At the DFT (r2SCAN) level, vanadium incorporated on the niobium sublattice in NbRu2Al [Fm-3m] (1 in every 8 substituted) shows a substitution energy of 0.20 eV.
According to vdW-DF-cx, Bi substituting for Pb in BaCaPb [Pnma] (1 in 8) (remark: doubtful: it includes the strain energy of another functional's geometry) has a substitution energy of -0.63 eV.
At the DFT (r2SCAN) level, the point defect In_Pb (site 2 of 2) in Pb3SnS4 [Cmmm] (1 in every 12 substituted) shows a substitution energy of 0.55 eV.
At the r²SCAN+SOC level, the point defect Ca_Y in YRuCu [C2/m] (1 in every 12 substituted) (remark: doubtful: it includes the strain energy of another functional's geometry) shows a substitution energy of 0.66 eV.
According to hybrid DFT (HSE06), the point defect Hf_Pb (site 1 of 2) in Pb3O4 [Pbam] (1 in every 12 substituted) (remark: doubtful: it includes the strain energy of another functional's geometry) has a substitution energy of -7.94 eV.
According to r²SCAN+D3(BJ)-ATM, O substituting for N (site 2 of 4) in NbW4CN4 [P3m1] (1 in 16) has a substitution energy of -0.56 eV.
At the optB88-vdW level, Ba substituting for Sr in SrSiO3 [Pm-3m] (1 in 8) (remark: doubtful: it includes the strain energy of another functional's geometry) shows a substitution energy of 1.49 eV.
According to hybrid DFT (HSE06), the point defect Ta_Ti in CaTiGeO5 [C2/c] (1 in every 4 substituted) (remark: doubtful: it includes the strain energy of another functional's geometry) has a substitution energy of 1.33 eV.